Simulation summary

Compound & Space group & Case & Functional & Remark & Result \\
\hline
CdZn$_{3}$Se$_{4}$ (cadmium zinc selenide) & Amm2 & Zn vacancy defect, Wyckoff site 2a, x = 0, y = 0, z = 0.5 & r2SCAN+rVV10 with HSE06 band edges & further charges may be stable & no. of unpaired electrons for defect charge +2 0.00; no. of unpaired electrons for defect charge -1 1; no. of unpaired electrons for defect charge -2 0.00 \\
BiCdS$_{2}$Br & C2/m & Fe replacing Cd, Wyckoff site 2a, x = 0, y = 0, z = 0 & r2SCAN with HSE06 band edges & - & no. of unpaired electrons for defect charge +4 4; no. of unpaired electrons for defect charge +1 5; no. of unpaired electrons for defect charge 0 4; no. of unpaired electrons for defect charge -1 3 \\
BaAs2 & Pc & Ge on As's site, site 2a at 0.11 0.49 0.24 & r2SCAN+rVV10 with HSE06 band edges & - & charge-state transition level (0/-1) referenced to the VBM 0.03 eV; charge-state transition level (0/-1) under the CBM 0.79 eV \\
Ca5Ga2As6 & Pbam & Ca vacancy, site 4g at 0.17 0.51 0, in the growth that favours it most & r2SCAN with HSE06 band edges & further charges may be stable & energy of formation for net charge -2 with the electron chemical potential at the VBM 1.82 eV \\
PbBiVO5 & C2/m & (11-1) surface, ending in Pb over O & r²SCAN & - & Δz of surface Pb (positive away from the slab center) 0.17 Å \\
MgNi4O8 & R-3m & - & r2SCAN+U & - & formation energy from the elements -1.2 eV/atom \\
ZnSnAs0.208P1.792 & I-42d & random alloy & HSE06 & - & bandgap to the lowest conduction state at the zone-edge wave vector (0.5, 0.5, 0) 1.84 eV; energy gap E$_{g}$ from the VBM to the CB valley at k ≈ (0.07, 0, 1) 1.92 eV \\
Ca$_{7}$NbSi$_{2}$N$_{9}$ (010) surface & P2$_{1}$/m & top layer Ca, then 2 Ca & r²SCAN & - & E$_{surf}$ 1.5 J/m^2 \\
CaAl2O4 & P21/c & (001) surface, ending in O over 2 O, from the bulk band edges & HSE06 & - & EA 1.6 eV \\
Al$_{7}$BN$_{8}$ & Cm & Mg replacing Al, 4b position, fractional coordinates 0.34, 0.24, 0.17 & r2SCAN with HSE06 band edges & further charges may be stable & no. of unpaired electrons for defect charge +2 1; no. of unpaired electrons for defect charge -1 0.00 \\
Rh$_{5}$Ga$_{2}$As (rhodium gallium arsenide) & Pbam & (201)-oriented surface, top layer RhGa, then Rh & r²SCAN & - & Δz of surface Ga (positive away from the slab center) 0.03 Å; Δz of surface Rh (positive away from the slab center) -0.16 Å \\
double perovskite La$_{2}$ZnRhO$_{6}$ (010) surface & - & top layer 2 O, then La & r²SCAN & - & work function Φ 5.2 eV \\
Sc$_{2}$Hf$_{3}$N$_{4}$ (scandium hafnium nitride) & P$\bar{3}$m1 & (0001)-oriented surface, top layer Hf, then N & r²SCAN & - & average surface stress (f$_{xx}$ + f$_{yy}$)/2 (positive in tension) 2.5 N/m \\
InAlS$_{2}$ (indium aluminum sulfide) & C2/m & - & r2SCAN+rVV10 & - & formation energy from the elements -0.9 eV/atom \\
Ruddlesden–Popper Ba$_{3}$Zr$_{2}$O$_{7}$ & - & K replacing Ba, 4e site at (0, 0, 0.19), most favorable growth conditions for the defect & r2SCAN with HSE06 band edges & - & energy of formation for net charge +1 with the electron chemical potential at the VBM 0.62 eV; energy of formation for net charge 0 with the electron chemical potential at the VBM 1.06 eV; energy of formation for net charge -1 with the electron chemical potential at the VBM 1.86 eV \\
SmTiO$_{3}$Cl (100) surface & C2/m & top layer O, then TiCl, from the bulk band edges & r²SCAN & 4f levels left out & valence band maximum below the vacuum level 7.9 eV \\
beta-WB & Cmcm & dilute Cu impurity & r²SCAN & it replaces W & solution energy referenced to the solute chemical potential at saturation 0.97 eV; ΔV -2.0 Å³ per solute atom \\
FeO (iron oxide) & C2/c & (11$\bar{1}$)-oriented surface, top layer O, then 2 Fe, from the bulk band edges & HSE06 & - & valence band maximum below the vacuum level 5.9 eV \\
Sr$_{3}$CoRuO$_{6}$ (strontium cobalt ruthenium oxide) & C2/c & (100)-oriented surface, top layer O, then SrCo, from the bulk band edges & r2SCAN+U & - & valence band maximum below the vacuum level 3.8 eV \\
MgCrO$_{4}$ (magnesium chromium oxide) & Cmcm & Al replacing Mg, chemical potential limit: equilibrium with host decomposition phases & r2SCAN with HSE06 band edges & further charges may be stable & energy of formation for net charge +1 with the electron chemical potential at the VBM -1.25 eV; energy of formation for net charge 0 with the electron chemical potential at the VBM 1.37 eV \\
luzonite-type Ga$_{3}$AlAs$_{4}$ & - & O replacing As, at the chemical potential limit most favorable to the defect & r2SCAN with HSE06 band edges & further charges may be stable & E$_{form}$ (E$_{F}$ at midgap) 3.54 eV \\
Cd$_{4}$ZnS$_{5}$ (cadmium zinc sulfide) & R3m & small electron polaron & r²SCAN & no self-trapped carrier was found & self-trapping energy 0.00 eV \\
Ba$_{3}$Y$_{2}$WO$_{9}$ (barium yttrium tungsten oxide) & P$\bar{3}$m1 & (10$\bar{1}$1)-oriented surface, top layer BaO, then Y, from the bulk band edges & HSE06 & - & EA 1.8 eV \\
BaVN$_{2}$ (barium vanadium nitride) & Cmce & (021)-oriented surface, top layer VN$_{2}$, then BaV, from the bulk band edges & HSE06 & - & valence band maximum below the vacuum level 3.1 eV \\